| Formula | Case | Method | Remark | C_Q (e²qQ/h) of ¹⁷O [MHz] | Electric field gradient asymmetry parameter |
|---|---|---|---|---|---|
| non-crystalline InGaZnO₄ formed by cooling at 270 kelvin per picosecond | O atom (bonded to 2 In and 1 Ga; 3.41 Å from the defect) at an O vacancy holding one H (charge +1; as H on metal; the missing O was bonded to 1 In, 1 Ga and 1 Zn; nearest metals Ga at 1.8 Å, Zn at 1.9 Å, In at 2.2 Å, Zn at 3.2 Å and Ga at 3.2 Å) | r2SCAN | such values missed their lab check; a learned potential made the glass | 4.95 | 0.15 |